According to rev-vdW-DF2//r2SCAN+rVV10, the reaction Ru(Et-chd)* + H2 → Ru(H2)* + Et-chd (with the co-reactant's H-H bond parted) on amorphous Ta2O5 with 4.7 OH per nm², carrying the product of Ru(PhEt)(Et-chd) → RuC8H12* + C8H10* (and then C8H10 leaves to the gas) (1.27 nm² periodic slab model) (remark: not checked against measurements; one patch of a glass that a learned potential made; the precursor's own reaction is doubtful; the slab has a lower form) has a ΔE$_{r}$ for non-interacting reactants going to non-interacting products of 0.94 eV.
According to r2SCAN+rVV10, the reaction Ru(acac)(CO)2* + H2 → RuH(CO)2* + Hacac on methylated amorphous SiO2 (a model of SiOCH), with 2.8 Si-CH3 and 1.4 OH per nm², carrying the product of O-H* + Ru(acac)2(CO)2 → O-Ru(acac)(CO)2* + Hacac (1.45 nm² periodic slab model) (remark: one patch of a glass that a learned potential made; the slab may have a lower form) has an interatomic distance across the newly formed Ru–H bond in the relaxed product of 1.55 Å.
At the transition-state theory on optB88-vdW//r2SCAN+rVV10 level, the reaction Ru(tmm)(CO)3 → C7H5O3Ru* + H* (by C-H scission; Ru(tmm)(CO)3 = tricarbonyl(trimethylenemethane)ruthenium) at a full inhibitor layer of 3-hexyne (bound by hexyne → C6H9* + ½ H2; 3.0 per nm²), less one molecule per cell, on bare Pt(111) surface (1.67 nm² supercell, gas pressure 10 Pa) (remark: not checked against measurements; with estimated vibrations) shows an Arrhenius activation energy of the surface reaction starting from the adsorbed state at 250 °C of 0.51 eV, a log10 of the surface reaction rate constant relative to the adsorbed state, k in s⁻¹, T = 250 °C of 8.2, a decadic logarithm of the reverse reaction rate constant, k in s⁻¹, at 250 °C of 9.2 and a decadic logarithm of the reaction probability per incident molecule at 250 °C of -9.3.
At the rev-vdW-DF2//r2SCAN+rVV10 level, the reaction [C2H5S]* + Hf(NMe2)4 → NMe2* + [C2H5S]Hf(NMe2)3 (Hf(NMe2)4 = tetrakis(dimethylamido)hafnium) at a full inhibitor layer of diethyl disulfide (bound by Et2S2 → 2 C2H5S*; 2.7 per nm²), less one molecule per cell, on bare W(110) surface (1.48 nm² periodic slab model) (remark: not checked against measurements; an unconfirmed saddle) shows a ΔE‡ relative to the separated reactants of 0.14 eV and a barrier height measured from the adsorbed state of 0.92 eV.
According to r2SCAN+rVV10, the reaction CoCp2 → C10H9Co* + H* (by C-H scission; CoCp2 = bis(cyclopentadienyl)cobalt) at a full inhibitor layer of acetic acid (bound by AcOH → C2H3O2* + ½ H2; 6.8 per nm²) on bare Co(0001) surface (1.47 nm² periodic slab model) (remark: not checked against measurements; the inhibitors move aside, over an unknown barrier) has a reaction energy before product desorption, relative to the separated reactants of 1.71 eV.
At the transition-state theory on optB88-vdW//r2SCAN+rVV10 level, the reaction HfCl4 → HfCl3* + Cl* at a full inhibitor layer of (dimethylamino)trimethylsilane (bound by SiMe3(NMe2) → SiC5H14N* + ½ H2; 2.2 per nm²), less one molecule per cell, on bare Ru(10$\bar{1}$0) surface (0.92 nm² supercell, gas pressure 10 Pa) (remark: not checked against measurements; its electronic state is in doubt; r2SCAN+rVV10's magnetism here may be an artefact; the product can fall back, so it assumes a further step that takes 1 s; with estimated vibrations) shows a log10(r$_{net}$ / s⁻¹) per site at 150 °C, competing reactions neglected of 0.4, a log10(r$_{net}$ / s⁻¹) per site at 250 °C, competing reactions neglected of 0.5 and a log10(r$_{net}$ / s⁻¹) per site at 350 °C, competing reactions neglected of 0.5.
According to transition-state theory on rev-vdW-DF2//r2SCAN+rVV10, the reaction Hf(NEtMe)4 → HfC12H32N4(H)* (in which the surface's O-H bond parts, with what it took from the surface in brackets; Hf(NEtMe)4 = tetrakis(ethylmethylamido)hafnium) at a full inhibitor layer of (dimethylamino)trimethylsilane (bound by SiMe3(NMe2) + H* → SiC3H9* + C2H7N; 2.5 per nm²), less one molecule per cell, on non-crystalline HfO$_{2}$ with 6.7 surface OH groups per square nanometer (1.19 nm² supercell, gas pressure 10 Pa) (remark: not checked against measurements; a product has no bond to the surface, and might desorb; crowded by its periodic images; one patch of a glass that a learned potential made; the product can fall back, so it assumes a further step that takes 1 s; with estimated vibrations) has a log10(r$_{net}$ / s⁻¹) per site at 150 °C, competing reactions neglected of -10.1, a log10(r$_{net}$ / s⁻¹) per site at 250 °C, competing reactions neglected of -11.7 and a log10(r$_{net}$ / s⁻¹) per site at 350 °C, competing reactions neglected of -12.7.
At the r2SCAN+rVV10 level, the reaction [C5H8N]* + Ru(tmm)(CO)3 → [C5H8N]Ru(tmm)(CO)2* + CO (Ru(tmm)(CO)3 = tricarbonyl(trimethylenemethane)ruthenium) at a full inhibitor layer of pentanenitrile (bound by BuCN → C5H8N* + ½ H2; 2.8 per nm²), less one molecule per cell, on TiN (100), bare (1.78 nm² periodic slab model) (remark: an unconfirmed saddle) shows a Bader charge of the reacting N atom at the transition state of -1.43 e, a Bader charge of the reacting Ru atom at the transition state of 0.84 e and a Bader charge of the reacting C atom at the transition state of 1.11 e.
According to transition-state theory on rev-vdW-DF2//r2SCAN+rVV10, MoF6 adsorbed on a full inhibitor layer of pyridine (bound by pyridine → C5H4N* + ½ H2; 4.6 per nm²), less one molecule per cell, on bare Mo(110) surface (1.54 nm² periodic slab model) (remark: not checked against measurements; the inhibitors move aside, over an unknown barrier; with estimated vibrations) has an Arrhenius activation energy E$_{a}$,des for desorption of the intact molecule, T = 400 °C of 2.08 eV, a log10 of the first-order rate constant for molecular desorption in s⁻¹ at 250 °C of -3.8, a log10 of the first-order rate constant for molecular desorption in s⁻¹ at 400 °C of 0.7 and a log10 of the first-order rate constant for molecular desorption in s⁻¹ at 550 °C of 3.5.
According to r2SCAN+rVV10, the reaction MoCl5 → MoCl4* + Cl* at a full inhibitor layer of butanethiol (bound by BuSH → C4H9S* + ½ H2; 7.0 per nm²), less one molecule per cell, on bare Rh(111) surface (0.99 nm² periodic slab model) (remark: not checked against measurements; an inhibitor lifts off the surface, over an unknown barrier; includes a rearrangement of the surface; r2SCAN+rVV10's magnetism here may be an artefact; the inhibitors move aside, over an unknown barrier; the reference layer relaxed to a lower form; the top may be a constrained point on the way into the layer) has a ΔE‡ relative to the separated reactants of 1.66 eV and an increase in TS energy caused by the inhibitor, relative to the uninhibited surface, each at its best site of 6.59 eV.
At the r2SCAN+rVV10 level, HfCl4 adsorbed on a full inhibitor layer of butanethiol (bound by BuSH → C4H9S* + ½ H2; 5.6 per nm²) on bare Cu(110) surface (1.08 nm² periodic slab model) shows a minimum interatomic distance between Hf of the adsorbed molecule and H of the inhibitor layer of 2.95 Å, an elevation of the precursor's Hf above the highest non-hydrogen atom of the undisturbed layer of 3.3 Å and a net charge of the adsorbed molecule by Bader charge analysis of 0.00 e.
At the ωB97M-V//r2SCAN+rVV10 level, the reaction Si-H* + Hf(NMe2)4 → Si-NMe2* + HfH(NMe2)3 (Hf(NMe2)4 = tetrakis(dimethylamido)hafnium) on H/Si$_{0.5}$Ge$_{0.5}$(100)-(2×1) (two H per dimer, one on each atom) (1.22 nm² periodic slab model) (remark: r2SCAN+rVV10 missed its lab check on barriers; an approximate top, which may be no true saddle; one random arrangement of the alloy) shows a barrier height measured from the adsorbed state of 0.79 eV and a ΔE‡ relative to the separated reactants of -0.01 eV.